DFT results

crystal, space group, case, functional, remark, result
alpha-Al₂O₃, "R-3c, No. 167", "Ruᵢ, charge +3, spin 1/2, about C1 symmetry, nucleus: O with 3 Al at 1.86 to 2.11 Å and 1 Ru at 1.93 Å, 1.93 Å from the atom with the most spin", PBEsol on HSE06 geometries, -, ¹⁷O isotropic hyperfine coupling constant -3.61 MHz; anisotropic part b of the ¹⁷O hyperfine interaction (A∥ = a_iso + 2b) -12.7 MHz; nuclear quadrupole coupling constant of ¹⁷O -3.20 MHz; atomic spin population (Voronoi partitioning) 0.077 electrons
dissociation of adsorbed CH₃CNHCH into adsorbed CH₃CNCH and H on the Co/Si-terminated CoSi₂(110) surface, -, -, harmonic transition-state theory on optB88-vdW//rev-vdW-DF2, the same calculation in rev-vdW-DF2 missed its lab check on barriers, "log10 of the forward rate coefficient in s⁻¹ at 200 °C 1.6; log10 of the forward rate coefficient in s⁻¹ at 300 °C 3.7; log10 of the forward rate coefficient in s⁻¹ at 400 °C 5.2; 300 °C reverse rate constant per site at unit coverages, log10(k/s⁻¹) 2.9"
"a single Zn adatom on a free monolayer of MoS2, with one top S in 16 missing", -, unreacted with the surface, rev-vdW-DF2, the same calculation in r2SCAN+rVV10 missed its lab check, Eb = E_slab + E_atom − E_slab+atom 0.53 eV
SiH3 adsorbed on Si-terminated tetragonal MoSi2(112) precovered with 3.6 (Cp) per nm², -, 1.65 nm² cell, RPBE//rev-vdW-DF2, "the same calculation in rev-vdW-DF2 missed its lab check on clean surfaces; the layer rearranges into a higher form than its reference, and a lower one may exist; the search may have missed a lower arrangement of the layer", energy of formation from SiH₄(g) and H₂(g) 0.48 eV
M-phase (P21/c) HfO₂ (-111) film with 6 layers of metal ions and vacuum on both sides, -, "2 H₂O adsorbed on each face and 2 Al for Hf with 1 V_O, all per 44 Å² cell, dopants in the subsurface (second) cation layer", r²SCAN+rVV10, not checked against measurements, mean effective coordination number (ECoN) of Al 5.4; ⟨d_bond⟩ of Al 1.893 Å; mean QTAIM charge of Al 2.52 e; Al–Al nearest-neighbour separation 3.21 Å; shortest Al–V_O distance 2.36 Å; average change in host bond vectors far from the dopant sites 0.06 Å
ordered Hf₀.₅Zr₀.₅O₂, "Pc, No. 7", "W_Hf-Hᵢ, net magnetization 2 μB (q = +1), 1 μB (q = 0), metastable geometry for q = 0", DFT (r2SCAN), such values missed their lab check, "lattice relaxation energy in charge state +1, starting from the relaxed structure of charge state 0 1.06 eV; S (q = +1, from the q = 0 geometry) 30; effective mode energy in charge state +1, one-dimensional +1/0 configuration coordinate 30 meV; effective mode energy in charge state 0, one-dimensional +1/0 configuration coordinate 23 meV"
amorphous SiO2 with 4.1 OH per nm², -, "band of the O-H stretch of hydrogen-bonded OH bonded to Si (the higher in wavenumber of 2 such; one mode per cell) at the reacting site after the step O-H* + O-Ru(C5H5)* → (O)2Ru* + CpH (earlier: RuCp2 binds at O-H and loses Cp as CpH), 1.5 nm² cell", DFT (PBEsol), "one small patch, and a learned potential made the glass; the product may have lower forms", average length of the stretching bonds 0.986 Å
hexagonal La₂O₃, -, "Co_La, N↑ − N↓ equivalent to 5 μB at q = +3 and 6 μB at q = +2", DD-r²SCAN, "the same atoms are lower as another defect; may be a broken-symmetry spin state; the spin is unsure; the host also self-traps holes; such barriers missed their lab check, and real ones can be far lower", "classical hole trapping barrier from configuration-coordinate potential energy curves, defect charge +2 before capture 0.00 eV; ΔEb for h⁺ capture (Marcus), initial charge state +2 0.00 eV"
a-InGaZnO (In:Ga:Zn = 2:3:1), -, "Zn atom (bonded to 4 O; 3.83 Å from the defect) at an O vacancy holding one H (charge +1; as H on metal; the missing O was bonded to 1 In and 2 Ga; nearest metals Ga at 1.8 Å, In at 1.9 Å, Ga at 2.8 Å, Ga at 3.3 Å and Ga at 3.4 Å)", DFT (r2SCAN), such values missed their lab check; a learned potential made the glass, nuclear quadrupole coupling constant C_Q of ⁶⁷Zn 21.4 MHz; electric-field-gradient (EFG) asymmetry η 0.51
Pt(001)/P4mm-BaTiO₃(001)/Pt(001) junction in short circuit, -, "17 cation planes thick, ending in BaO, fcc Pt strained to fit the film, abrupt single-domain model, with Ca in place of all the outermost cations at its top interface, polarized away from the top interface, reached by spontaneous reversal from the opposite polarity", PBEsol with a finer k-mesh on r²SCAN+rVV10 geometries, the same calculation in HSE06 missed its lab check, conduction-band offset from the electrode Fermi level (P away from the interface) 0.78 eV; electron Schottky barrier height with polarization pointing toward the interface 1.01 eV; Schottky barrier for holes ΦBp (P away from the contact) 1.05 eV; p-type SBH (polarization into the interface) 0.82 eV
"single gold adatom at the B-type step edge, with its triangular microfacet, on iridium (111)", -, -, transition-state theory on PBEsol with r²SCAN+rVV10's prefactor, the same calculation in r2SCAN+rVV10 missed its lab check on barriers, "k_hop,down per path (T = 25 °C) 3.5e+07 s⁻¹; k_hop,down per path (T = 100 °C) 2.8e+08 s⁻¹; k_hop,down per path (T = 250 °C) 3.1e+09 s⁻¹; k_hop,down per path (T = 400 °C) 1.2e+10 s⁻¹"
MgAl2O4 spinel, Fd-3m, Ru on Al's site, hybrid DFT (HSE06), a further charge may be stable, q_max (stable charge states) 2 e; q_min (lowest stable charge state) -1 e
Langmuir–Hinshelwood step HCl* + O* → OH* + Cl* on Al/Rh-terminated RhAl(110), -, -, RPBE//rev-vdW-DF2, "no saddle, as the path falls straight to the products; the top lies below the separated reactants or products", E_max(proposed path) − ΣE(separately adsorbed reactants) -0.15 eV
reaction Al(CH3CH(CH2)CH3)(hfac)* → Al(CH3CH(CH2)CH3)* + hfac* on Al/Cu-terminated η2-CuAl(001) (axes b < c < a), -, hfac: hexafluoroacetylacetonate, r²SCAN+rVV10//rev-vdW-DF2, this method puts whole depositions too far uphill, ΔE of reaction with adsorbates at infinite separation 1.61 eV
Mg-doped Σ5 (001) twist grain boundary of fcc Rh, -, segregant areal density 1.38 nm^-2, DFT (PBEsol), the same calculation in r2SCAN missed its lab check, energy change on moving the solute from its most stable bulk Rh site to the most stable segregation site (negative if bound) -0.49 eV
"NiCl* + * → Ni* + Cl* on Al-terminated Ni₂Al₃(10-11), with * a surface site", -, -, r²SCAN+rVV10//rev-vdW-DF2, this method puts whole depositions too far uphill, ΔE of reaction with adsorbates at infinite separation 0.29 eV